Simulation summary

a-InGaZnO4 (cooling rate 270 K/ps), O atom (bonded to 2 In and 1 Zn; 3.01 Å from the defect) at interstitial H (charge -1; as a hydroxyl; nearest metals Ga at 2.5 Å, Zn at 2.6 Å, Ga at 2.6 Å, In at 2.8 Å and Ga at 3.0 Å) / LAK on r²SCAN geometries (remark: such values missed their lab check; a learned potential made the glass; metals trap two of the electrons, and in HSE06 such forms are almost never as stable as charge +1; includes a lasting rearrangement of the glass) / ¹⁷O quadrupolar coupling constant C_Q: 3.39 MHz